Simulation summary

Compound, Space group, Functional, Density of states N(E) averaged over approximately EF ± 0.2 eV [states/eV per atom]
TaNiSi₄, "R3̄m, rhombohedral", MS0, 0.407
La2AsBi, R-3m, HISS+SOC, 0.111